Formula	System	Method	Remark	Result
oxygen vacancy (V_O) close to the interface between amorphous La2O3 and amorphous HfO2	d = 0.5 Å from interface 1 into a-HfO2, first shell 2 Hf / 2 La	hybrid DFT (HSE06)	one site in one model; the glass itself may hold the carrier; this method missed its lab check	optical (vertical) transition level ε_opt(-1→-2) with respect to the valence band maximum of amorphous La2O3 5.04 eV; Franck-Condon shift in the final state of the -1 → -2 charge transition 0.64 eV; optical (vertical) transition level ε_opt(-2→-1) with respect to the valence band maximum of amorphous La2O3 3.68 eV; Franck-Condon shift in the final state of the -2 → -1 charge transition 0.73 eV; 1D configuration coordinate offset ΔQ, charge states -1/-2 3.8 amu^½ Å
an O vacancy near the interface of amorphous La2O3 on amorphous SiO2	4.0 Å into the amorphous La2O3 from interface 2, at a site bonded to 4 La	hybrid DFT (HSE06)	one site in one model; the glass itself may hold the carrier; this method missed its lab check	optical (vertical) transition level ε_opt(0→-1) with respect to the valence band maximum of amorphous La2O3 4.96 eV; Franck-Condon shift in the final state of the 0 → -1 charge transition 0.63 eV; optical (vertical) transition level ε_opt(-1→0) with respect to the valence band maximum of amorphous La2O3 3.64 eV; Franck-Condon shift in the final state of the -1 → 0 charge transition 0.70 eV; 1D configuration coordinate offset ΔQ, charge states 0/-1 4.1 amu^½ Å